BaIn3Mg (space group I-4m2) was studied in r2SCAN, from the optical spectrum, where its intraband plasma energy ħω_p equals 3.91 eV. RaAc2Te3S3 (space group Pmmn) (wavelength: 1064, thickness: 10) was studied in r2SCAN, from the optical spectrum, where its intraband plasma energy ħω_p equals 4.94 eV.